First-principles data

HISS predicts that a Si dangling bond (backed by two Si and one Ge, a model of the Pb1 centre) near the interface of SiO₂ on strained Si₀.₅Ge₀.₅(001), lattice-matched in-plane to Si (1.0 Å into the Si0.5Ge0.5 from interface 1, total charge +1, reaction: Si-H + H in a bond of the channel → bare Si + H2) (remark: one path at one site in one model; the reactants have a lower arrangement; the same calculation in HSE06 missed its lab check) has a forward reaction barrier of 0.79 eV and a reaction energy (negative = exothermic) of 0.09 eV.
r²SCAN+rVV10//rev-vdW-DF2 gives the reaction CH3OH* + F* → CH3O* + HF* on W(110) (remark: the same calculation in rev-vdW-DF2 missed its lab check; a lower minimum lies just before the saddle) an activation energy relative to the separately adsorbed reactants of 0.47 eV.